First-principles data

When a substitutional hafnium impurity at the zinc site in ZnSe is calculated with DD-RSH-CAM, the shortest Hf–Se bond length, q = +2 is 2.50 angstrom, the off-center displacement of Hf (charge state +2) is 0.07 angstrom, the shortest Hf–Se bond length, q = +1 is 2.57 angstrom, the off-center displacement of Hf (charge state +1) is 0.05 angstrom, the shortest Hf–Se bond length, q = 0 is 2.58 angstrom and the off-center displacement of Hf (charge state 0) is 0.01 angstrom.